DFT results

With a mean-field microkinetic model on rev-vdW-DF2 (worse than guessing on published processes), we obtain for thermal ALD of Rh on Rh(211) from [RhCl(CO)2]2, then SiH4 (doses: 10 Pa for 2 s then 100 Pa for 10 s, with 5 s purges) (remark: this model missed its lab check; every site acts as a step edge in the model; the model has no sink for the precursor's carbon, so any that stays limits growth; some by-products' volatility is assumed; saturation is unsure, as dense layers rebuild the surface; by-products leave only because the model's crowding weakens their binding; unlimited, CVD-like growth from an endless supply of gas) a net Rh growth per cycle (200 °C) of 66 atoms/nm², a net Rh growth per cycle (300 °C) of 320 atoms/nm² and a net Rh growth per cycle (400 °C) of 8800 atoms/nm².